compound	symmetry	system	theory	remark	result
cubic indium(III) oxide	-	F_{O}-C_{O} pair, charge -1, C1 symmetry, local vibrational mode: the 3rd highest of 3, in a phonon gap	r2SCAN	its lab check passed, but had no case like this	harmonic wavenumber 278 cm-1; harmonic wavenumber (¹⁸O in place of ¹⁶O at a nearby O) 277 cm-1
Q³ α-cristobalite SiO2(101) surface (4.9 SiOH nm⁻²)	-	band of the O-H stretch of OH bonded to Zn (one mode per cell) at the reacting site before the step Zn-O-H* + HfCl4 → Zn-O-HfCl3* + HCl (earlier: ZnMe2 binds at O-H and loses Me as CH4, then H2O replaces the grafted group's Me with OH, releasing CH4), 1.6 nm² supercell	PBEsol	such values missed their lab check in r2SCAN+rVV10	harmonic wavenumber 3726 cm-1
β-Si3N4(0001) with 6.0 NH2/nm² and 6.0 NH/nm²	-	band of the antisymmetric Si-N stretch of N bonded to Hf and two Si (one mode per cell) at the reacting site after the step N-H* + N-HfCl3* → (N)2HfCl2* + HCl (earlier: HfCl4 binds at N-H and loses Cl as HCl), 1.5 nm² supercell	r2SCAN+rVV10	such values missed their lab check in r2SCAN+rVV10; the product may have lower forms	harmonic wavenumber 1103 cm-1; harmonic wavenumber with D in place of H 1103 cm-1
o-hafnia	Pca2_1, No. 29	N_{O}-N_{O} pair, charge +4, at a 4-fold site of O, C1 symmetry, local vibrational mode: the only one, mainly a stretch of N-N	PBEsol at r2SCAN's lattice	its lab check passed, but had no case like this	harmonic wavenumber 2104 cm-1
bare (0001)-oriented Ru	-	band of the symmetric Ru-Si stretch of SiH bonded to three Ru (mixed with the wag of H bonded to Ru and Si; one mode per cell) at the reacting site before the step Cl* + SiH3* → SiH3Cl (earlier: SiH3Cl dissociates at its bond to Cl), 1.0 nm² supercell	rev-vdW-DF2	such values missed their lab check in r2SCAN+rVV10	harmonic wavenumber 389 cm-1
wurtzite-phase ZnO(10-10), clean	-	band of the Zn-O stretch of O bonded to Mo and Zn (mixed with the Zn-O stretch of O bonded to Mo and three Zn; one mode per cell) at the reacting site after the step MoO2Cl2 → MoO2Cl* + Cl*, 1.3 nm² supercell	rev-vdW-DF2	such values missed their lab check in r2SCAN+rVV10; the product may have lower forms	harmonic wavenumber 441 cm-1
Si0.5Ge0.5(100), with OH on each dimer's Si and H on its Ge, on alternate sides of the row	-	band of the skeletal bend at Si bonded to three C and O (mixed with the motion of the slab's own bonds; one mode per cell) at the reacting site after the step O-H* + SiMe3(NMe2) → O-SiMe3* + HNMe2, 1.2 nm² supercell	rev-vdW-DF2	one random arrangement of the alloy; the product may have lower forms	harmonic wavenumber 290 cm-1
HfSiO4	I41/amd	P on Si's site next to Si on Hf's site, charge +1, Cs symmetry, local vibrational mode: the highest of 2	RPBE at r2SCAN's lattice	its lab check passed, but had no case like this; the structure may be metastable in r2SCAN; may lie within the host's longitudinal optical band	harmonic wavenumber 1152 cm-1
bare (111)-oriented Rh	-	band of the N-N stretch of NH2 bonded to N and Rh (mixed with the wag of NH2 bonded to N and Rh; one mode per cell) at the reacting site after the step N2H4 → NHNH2* + H* (N2H4 dissociates at a bond to H), 1.0 nm² supercell	r2SCAN+rVV10	such values missed their lab check in r2SCAN+rVV10; the product may have lower forms	harmonic wavenumber 915 cm-1; harmonic wavenumber with D in place of H 905 cm-1
otherwise H-covered Si(001)-2×1	-	band of the symmetric Ge-H stretch of GeH3 bonded to Ge (one mode per cell) at the reacting site after the step Ge2H6(g) → Ge2H5* + H* (at the two atoms of one dimer (bare Si and bare Ge)), 2.4 nm² cell	r2SCAN+rVV10	the product may have lower forms	harmonic wavenumber 2122 cm-1; anharmonic wavenumber (Morse estimate) 2044 cm-1; harmonic wavenumber with D in place of H 1504 cm-1
hydroxylated α-Al2O3(0001) surface with 15.3 bridging OH groups per nm²	-	band of the bend of CH bonded to two C (mixed with the C-C stretch of CH bonded to two C; antisymmetric deformation of CH3 bonded to C; the highest in wavenumber of 7 such; one mode per cell) at the reacting site after the step O-H* + Hf(MeCp)2Me(OMe) → O-Hf(MeCp)2(OMe)* + CH4, 1.4 nm² supercell	PBEsol	such values missed their lab check in r2SCAN+rVV10; the product may have lower forms	harmonic wavenumber 1379 cm-1
amorphous InGaZnO4 with 6.9 OH per nm²	-	band of the bend of OH bonded to Ga (the lower in wavenumber of 2 such; one mode per cell) at the reacting site before the step O-H* + HfCl4 → O-HfCl3* + HCl, 1.2 nm² cell	PBEsol	such values missed their lab check in r2SCAN+rVV10; one small patch, and a learned potential made the glass	harmonic wavenumber 813 cm-1
CaF2	Fm-3m	O on F's site next to Y on Ca's site, charge 0, C3v symmetry, local vibrational mode: the highest of 2, mainly a stretch of Y-O	r2SCAN	-	harmonic wavenumber 565 cm-1; harmonic wavenumber (¹⁸O in place of ¹⁶O at the defect's O) 540 cm-1
(2×1)-reconstructed Ge(100) surface with each dimer atom capped by a single H	-	gain peak (mostly the antisymmetric C-H stretch of CH3 bonded to N; the higher in wavenumber of 2 such) in the infrared difference spectrum (after less before, reacting groups only, field normal to the surface, 20 cm-1 line width) of the step Ge-H* + SiMe3(NMe2) → Ge-NMe2* + SiHMe3, 1.3 nm² supercell	r2SCAN+rVV10	the product may have lower forms	harmonic wavenumber 3077 cm-1
A-type lanthana	-	O_{i}-Hf_{La} pair, charge -1, C3 but nearly C3v symmetry, local vibrational mode: the 3rd highest of 4, mostly of atoms other than the defect's O, 2-fold degenerate	PBEsol at r2SCAN's lattice	its lab check passed, but had no case like this; the structure may be metastable in r2SCAN; may lie within the host's longitudinal optical band	harmonic wavenumber 542 cm-1
zinc-blende GaAs	F-43m	As on Ga's site next to interstitial H, charge -1, C3v symmetry, local vibrational mode: the highest of 2, mainly a stretch of As-H	RPBE at r2SCAN's lattice	-	harmonic wavenumber (64-site cell, one k-point) 1741 cm-1